Calculated properties

adsorbate-free Cu(111), band of the skeletal bend at C bonded to Mo and O (mixed with the skeletal bend at Mo bonded to five C and four Cu; the highest in wavenumber of 3 such; 3 modes per cell) at the reacting site after the step Mo(CO)6 → Mo(CO)5* + CO*, 0.9 nm² supercell by r²SCAN+rVV10 (remark: the product may have lower forms) → share of the named motion in the band 54 %
(101)-oriented alpha-cristobalite SiO2 with 4.9 Q3 Si-OH surface sites per nm², band of the bend of OH bonded to Si (the lower in wavenumber of 2 such; one mode per cell) at the reacting site after the step Hf-O-H* + InMe3 → Hf-O-InMe2* + CH4 (earlier: HfCl4 binds at O-H and loses Cl as HCl, then H2O replaces the grafted group's Cl with OH, releasing HCl (three times)), 1.6 nm² supercell by r²SCAN+rVV10 (remark: the product may have lower forms) → share of the named motion in the band 59 %
H/Si0.75Ge0.25(001)-(2×1) (covered except at the reacting site), band of the rock of SiH3 bonded to Si (mixed with the motion of the slab's own bonds; 4 modes per cell) at the reacting site after the step Si2H6(g) → SiH3* + SiH3* (at the two atoms of one dimer (bare Si and bare Si)), 2.4 nm² supercell by r²SCAN+rVV10 (remark: the product may have lower forms) → share of the named motion in the band 79 %
ZrO2(001) (monoclinic, hydroxylated, 7.5 bridging OH/nm²), band of the bend of OH bonded to two Zr (mixed with the antisymmetric Zr-O stretch of OH bonded to two Zr; symmetric Zr-O stretch of OH bonded to two Zr; the 4th highest in wavenumber of 4 such; 5 modes per cell), 1.1 nm² supercell by r²SCAN+rVV10 (remark: less sure, as it couples to atoms that were held) → share of the named motion in the band 56 %
NH2/H-terminated Si(100)-(2×1) (one of each per dimer, all NH2 on the same side of the dimer row), band of the rock of CH3 bonded to C (mixed with the C-C stretch of CH3 bonded to C; the higher in wavenumber of 2 such; 2 modes per cell) at the reacting site after the step N-H* + Hf(NEtMe)4 → N-Hf(NEtMe)3* + HNEtMe, 1.2 nm² supercell by r²SCAN+rVV10 (remark: the product may have lower forms) → share of the named motion in the band 33 %
hydroxylated α-Al2O3(0001) with a bridging OH density of 15.3 nm⁻², band of the wag of CH2 bonded to two C (one mode per cell) at the reacting site after the step O-H* + Si(nPr)Cl3 → O-Si(nPr)Cl2* + HCl, 1.4 nm² supercell by r²SCAN+rVV10 (remark: the product may have lower forms) → share of the named motion in the band 62 %